At the r²SCAN+rVV10 level, the reaction O-H* + Ru(PhEt)(Et-chd) → O-Ru(Et-chd)(PhEt·H)* (Ru(PhEt)(Et-chd) = (1-ethyl-1,4-cyclohexadiene)(ethylbenzene)ruthenium) on β-Si₃N₄(0001) with surface group densities of 6.0 nm⁻² (OH) and 6.0 nm⁻² (NH) (1.50 nm² supercell) (remark: not checked against measurements; the slab has a lower form) shows a reaction energy (from the separated reactants to the adsorbed products) of -0.21 eV.
According to HSE06 + one-dimensional multiphonon theory, interstitial N in InGaZnO4 (space group P2/m) (with its cations ordered, net spin 2 μB at charge +1 and 1 μB at charge 0, in a metastable form at charge +1) (remark: one charge is never the lowest (negative U); other routes probably dominate; such values missed their lab check badly, and real capture can be far faster) has a direct multiphonon capture cross-section at 150 K (hole capture at charge 0) of 6.4e-19 cm², a direct multiphonon capture cross-section at 450 K (hole capture at charge 0) of 1.1e-18 cm², a direct multiphonon capture coefficient at 300 K (hole capture at charge 0) of 7e-12 cm³/s and an activation energy of the capture cross-section near 300 K (hole capture at charge 0) of 0.02 eV.
At the r²SCAN+rVV10 level, one Pd atom on a substrate-free 1T-PtSe₂ single layer with an isolated Se vacancy in the upper atomic plane of Se (where the adatom comes to rest after approaching the upper face) shows a Bader charge of Pd of 0.11 e, a Hirshfeld moment of Pd of 0.00 μB, a net spin moment of 0 μB and a shortest Pd-Pt distance of 2.56 Å.
According to one-shot HSE06 on r²SCAN+rVV10 orbitals and geometries, a free-standing (0001) film of 4 cation layers cut from wurtzite (P63mc) AlN (2×2 cell, with 3 × (OH⁻ added on the positive face and H⁺ added on the negative face) per 33 Å² cell) (remark: not checked against measurements; sensitive to the arrangement of H; the k-mesh can miss a band edge) has an ionisation energy (polarization's positive face) of 5.46 eV, an ionisation energy (polarization's negative face) of 4.22 eV, an electron affinity (polarization's positive face) of 2.05 eV, an electron affinity (polarization's negative face) of 0.81 eV and a calculated band gap (counting any surface states) of 3.4 eV.
According to B2GP-PLYP-D3(BJ)//ωB97X-D3(BJ), the gas-phase ion-pair dissociation e⁻ + AlH₂(OH) → AlH(OH)⁺ + H⁻ + e⁻ (remark: not checked against measurements) has a thermochemical threshold energy at 0 K of 10.03 eV.
At the RPBE level, the Nb adatom on the Al-terminated D0_22-Al₃Nb(101) surface (non-reconstructed surface, lowest-γ termination) (remark: the same calculation in r2SCAN missed its lab check on pure metals' adatoms; its lowest form is Nb on Al's site plus Al adatom; this ideal face wouldn't be stable in equilibrium) shows a migration barrier (along [010]) of 1.54 eV, an activation energy of diffusion, formation plus migration (along [010], stoichiometric crystal at 300 °C) of 2.23 eV, a migration barrier counted from the lowest metastable state on its path (along [010]) of 0.75 eV and a saddle-point energy relative to the unreconstructed defect (along [010]) of 0.65 eV.
According to LAK on r²SCAN geometries, an O atom (bonded to 3 Ga; 3.11 Å from the defect) at an O vacancy holding two H (charge +2; as one H on metal and a hydroxyl; the missing O was bonded to 3 Ga; nearest metals Ga at 1.8 Å, Ga at 1.8 Å, Ga at 2.6 Å, Ga at 3.1 Å and Ga at 3.5 Å) in amorphous form of Ga₂O₃ (remark: such values missed their lab check; a learned potential made the glass) has a quadrupole coupling C_Q of ¹⁷O of 4.83 MHz.
At the r²SCAN+rVV10 level, a free-standing (001) film of 6 cation layers cut from brookite (Pbca) TiO2 (indexed on a 9.2 × 5.4 × 5.1 Å cell, with 2 × (O replaced by NH) on each face per 50 Å² cell) (remark: not checked against measurements) shows a mean bond length of O bound to 3 cations (at the surface) of 1.98 Å and a mean Bader charge of O bound to 3 cations (at the surface) of -1.17 e.
At the DD-r²SCAN level, substitutional aluminum on the indium site (AlIn) in bixbyite In₂O₃ (space group Ia3̄, cubic) (lowest-energy structure taken separately for each charge) (remark: the supercell may bias an open shell's anisotropy; not checked against measurements) shows a slope of the formation energy with tensile biaxial strain in the (001) plane (charge +1, Fermi level at the valence band top, minimum over orientations) of 96 meV/%, a slope of the formation energy with tensile biaxial strain in the (001) plane (charge +1, Fermi level at the valence band top, maximum over orientations) of 123 meV/%, a slope of the formation energy with tensile strain under uniaxial stress along [110] (charge +1, Fermi level at the valence band top, minimum over orientations) of 20 meV/% and a slope of the formation energy with tensile strain under uniaxial stress along [110] (charge +1, Fermi level at the valence band top, maximum over orientations) of 65 meV/%.
At the rev-vdW-DF2 level, dissociation of adsorbed CH₃CHO into adsorbed CH₃CO and an adsorbed H atom on Ni-terminated δ-Ni₂Si(100) (axes b < a < c) (remark: this method missed its lab check) shows an activation barrier from the adsorbed reactant of 0.15 eV and an energy of the transition state relative to the gas-phase reactant of -0.80 eV.
According to r²SCAN+rVV10//rev-vdW-DF2, CH3 adsorbed on Ru(0001) precovered with 13.8 CH per nm² (1.02 nm² cell) (remark: the same calculation in rev-vdW-DF2 missed its lab check on clean surfaces) has an adsorption energy (negative if bound) of -0.73 eV and a change in adsorption energy from the clean surface (positive if weaker) of 1.74 eV.
At the r²SCAN level, an O atom (bonded to 2 In and 2 Ga; 3.42 Å from the defect) at an O vacancy (charge +2; the missing O was bonded to 3 In and 1 Ga; nearest metals Ga at 2.1 Å, In at 2.5 Å, In at 2.5 Å, In at 2.6 Å and Zn at 2.8 Å) in amorphous 4:1:1 indium-gallium-zinc oxide (remark: such values missed their lab check; a learned potential made the glass) shows a quadrupole coupling C_Q of ¹⁷O of 3.40 MHz and a field-gradient asymmetry η of 0.31.
According to r²SCAN+rVV10, the etch step (*Si)2(*SiH)SiF + H2O2(g) → (*Si)2SiF(OH) + *SiH(OH) (H2O2 breaking the Si-Si dimer bond) on Si(100)-(2×1):H with one H on each dimer atom (1.18 nm² surface cell) (remark: not checked against measurements) has an adsorption energy before reaction (negative if bound) of -0.32 eV and a reaction energy (from the separated reactants to the product, at the best site found) of -5.61 eV.
According to LAK + Boltzmann transport with a constant mean free path, tetragonal Cu₄KSe₃ (space group P4/mmm, tetragonal) (geometry optimized at the r²SCAN level) (remark: the same calculation in r2SCAN missed its lab check; so anisotropic that a polycrystal's value can lie far from the mean) has an ordinary weak-field Hall coefficient at 295 K (negative if electron-like) (field along a) of 11.5 ×10⁻¹⁰ m³/C, an ordinary weak-field Hall coefficient at 295 K (negative if electron-like) (field along c) of 6.18 ×10⁻¹⁰ m³/C and an ordinary weak-field Hall coefficient at 295 K (negative if electron-like) (averaged over directions) of 9.73 ×10⁻¹⁰ m³/C.
According to HSE, Si on Hf's site next to a vacancy of Hf in monoclinic HfO2 (space group P21/c) (charge -3, spin 1/2, about C1 symmetry, nucleus: Hf with 7 O at 2.03 to 2.23 Å, 2.11 Å from the atom with the most spin) (remark: the isotropic part lacks core polarization) has an isotropic ¹⁷⁷Hf hyperfine coupling a of -25.5 MHz and an axial ¹⁷⁷Hf hyperfine coupling b (A∥ = a + 2b) of -0.61 MHz.
According to TASK on r²SCAN+rVV10 geometries, a short-circuited Mo(110)/wurtzite AlN(0001)/Mo(110) capacitor (6 cation layers thick, bcc Mo strained to match the film, abrupt interfaces, single domain) (remark: the same calculation in HSE06 missed its lab check; the film is so thin that its interfaces distort its middle) has an electron barrier (interface that the polarization points away from) of 3.03 eV, an electron barrier (interface that the polarization points toward) of 3.70 eV, a hole barrier (interface that the polarization points away from) of 3.01 eV and a hole barrier (interface that the polarization points toward) of 2.33 eV.
According to B3LYP-D4/C-PCM, the third intermediate in the aqueous cleavage of the Si-N bond of SiF2-NH in the ring SiF2NH(SiH2NH)2 (a cluster model of silicon nitride) by acid hydrolysis with H3O⁺ (3 further explicit waters, etchant at 1 mol/L, associative path; at this point: adduct) has a Si-N distance (bond to the leaving group) of 1.989 Å, a Si-O distance (new bond) of 1.688 Å and an angle between the new bond and the bond to the leaving group of 86 degrees.
According to GGA-PBEsol, Zn/W co-substituted Pca2₁ ZrO₂ (Zn on 3.12% of cation sites, W on 3.12% of cation sites) (zero stress, single Zr₃₀ZnWO₆₄ SQS, single domain, axis 1 ∥ long axis, axis 3 ∥ P (fluorite reference)) (remark: not checked against measurements) has a piezoelectric constant e33 of -1.66 C/m², a piezoelectric constant e31 of -2.07 C/m², a piezoelectric constant e32 of -1.93 C/m², a piezoelectric constant e15 of -0.30 C/m² and a piezoelectric constant e24 of 0.73 C/m².
At the HSE level, fluorine at an interstitial site (Fᵢ) in FeSi-type RuSi (space group P2₁3, cubic) (remark: this charge state isn't settled) shows a distance from the F atom to its nearest neighbour, Si (charge -1) of 1.68 Å.
At the RPBE on rescaled r²SCAN geometries level, migration of the oxygen interstitial in tetragonal AlTi (space group P4/mmm, tetragonal) (remark: not checked against measurements; run without spin, though r2SCAN would give the crystal moments; a lower path may have been missed; reaching this path from the most stable site may cost more) shows a migration barrier for diffusion in three dimensions (without zero-point energy) of 1.20 eV and a migration barrier for diffusion in three dimensions (with zero-point energy from r2SCAN) of 1.18 eV.
At the LAK + Boltzmann transport with a constant relaxation time level, cubic TlHg (space group Pm3̄m, cubic) (geometry optimized at the r²SCAN level) (remark: the same calculation in r2SCAN missed its lab check on Hall coefficients for a constant mean free path) shows an ordinary weak-field Hall coefficient at 295 K (negative if electron-like) of -2.37 ×10⁻¹⁰ m³/C.
According to r²SCAN, the CsCl-type RuSi(110) / 4 atomic planes of hcp Ru(0001) / CsCl-type RuSi(110) junction (listed from the bottom up, matched at 8:15:8 surface cells, strained by up to 1.1%, close-packed rows parallel) (remark: an idealized interface) has a net Bader charge per area of the lower RuSi of 1.1 e/nm², a net Bader charge per area of the Ru of -2.2 e/nm² and a net Bader charge per area of the upper RuSi of 1.1 e/nm².
According to PBE0-D3(BJ), gaseous AuMe3(thf) (thf: tetrahydrofuran) has a dipole moment of 4.44 D, a HOMO energy of -5.94 eV, a calculated HOMO-LUMO gap of 5.53 eV, a zero-point energy of 598.2 kJ/mol, a standard entropy at 298 K of 500 J/(mol K) and a harmonic wavenumber of the strongest infrared band of 916 cm-1.
At the a collision-limit estimate on CCSD(T)//PBE0-D3(BJ) level, the gas-phase reaction WOBr4 → WOBr3 + Br (remark: not checked against measurements) shows a log10 of an upper bound on the high-pressure rate constant in s⁻¹ (200 °C) of -4.3, a log10 of an upper bound on the high-pressure rate constant in s⁻¹ (300 °C) of -0.5 and a log10 of an upper bound on the high-pressure rate constant in s⁻¹ (400 °C) of 2.2.